1. Mn₃Sn [P6₃/mmc, #194]: LDA volume 12.8 Å³/atom